Calculated properties

Within r2SCAN on HSE06 geometries, P on Si's site next to a vacancy of Si in HfSiO4 (space group I41/amd) (charge 0, spin 1/2, about C1 symmetry, nucleus: O with 1 O at 1.31 Å and 2 Hf at 2.18 to 2.29 Å, 1.31 Å from the atom with the most spin) is found to have a ¹⁷O quadrupole coupling constant of -13.9 MHz and an integrated spin magnetization in the atom's Voronoi volume of 0.267 electrons.
Within r2SCAN on HSE06 geometries, Co on In's site in bixbyite In2O3 (space group Ia-3) (charge -1, spin 3/2, on the In site with 6 O at a mean 2.19 Å, about C2 symmetry, nucleus: O with 3 In at 2.11 to 2.16 Å and 1 Co at 2.24 Å, 2.24 Å from the atom with the most spin, mean of 2 alike) is found to have a ¹⁷O quadrupole coupling constant of 2.46 MHz and an integrated spin magnetization in the atom's Voronoi volume of 0.037 electrons.
Within PBEsol on HSE06 geometries, Nb substituting for Hf (NbHf) in monoclinic hafnium oxide (charge 0, spin 1/2, about C1 symmetry, nucleus: O with 1 Nb at 2.00 Å and 2 Hf at 2.07 to 2.13 Å, 2.0 Å from the atom with the most spin) (remark: the sign means little, as η is near 1) is found to have a ¹⁷O quadrupole coupling constant of 1.38 MHz.
Within r2SCAN on HSE06 geometries, the N interstitial ($\mathrm{N_{i}}$) in IGZO (space group P2/m) (Ga and Zn ordered in rows, charge 0, spin 1/2, about Cs symmetry, nucleus: O with 2 Ga at 1.94 to 2.00 Å and 2 Zn at 1.96 Å, 2.59 Å from the atom with the most spin) is found to have a ¹⁷O quadrupole coupling constant of 1.65 MHz and an integrated spin magnetization in the atom's Voronoi volume of 0.002 electrons.
Within DD-PBE0 on HSE06 geometries, Ru substituting for Zr (RuZr) in monoclinic zirconia (charge -3, spin 1/2, about C1 symmetry, nucleus: O with 2 Zr at 1.92 to 2.00 Å, 2.89 Å from the atom with the most spin) (remark: this charge is never the stable one; the sign means little, as η is near 1) is found to have a ¹⁷O quadrupole coupling constant of 1.28 MHz.
Within r2SCAN on HSE06 geometries, Na on Mg's site next to Na on Mg's site in MgO (space group Fm-3m) (charge 0, spin 1, about D2h symmetry, nucleus: O with 4 Mg at 2.05 to 2.19 Å and 2 Na at 2.30 Å, with the most spin, mean of 2 alike) (remark: HSE06, which gave the structure, may spread the hole too far) is found to have a ¹⁷O quadrupole coupling constant of -9.47 MHz and an integrated spin magnetization in the atom's Voronoi volume of 0.509 electrons.
Ga substituting for Al neighboring the O vacancy (GaAl–VO) in sapphire (alumina) (charge -1, spin 1/2, about C1 symmetry, nucleus: O with 4 Al at 1.85 to 2.02 Å, 2.96 Å from the atom with the most spin) was studied in r2SCAN on HSE06 geometries, where its ¹⁷O quadrupole coupling constant equals 2.62 MHz and its integrated spin magnetization in the atom's Voronoi volume equals 0.045 electrons.
Within r2SCAN on HSE06 geometries, B substituting for Si neighboring O on the N site (BSi–ON) in sinoite (disilicon dinitride oxide) (charge +1, spin 1/2, about C1 symmetry, nucleus: O with 1 B at 1.35 Å and 1 Si at 1.66 Å, 2.47 Å from the atom with the most spin) is found to have a ¹⁷O quadrupole coupling constant of -5.82 MHz and an integrated spin magnetization in the atom's Voronoi volume of 0.037 electrons.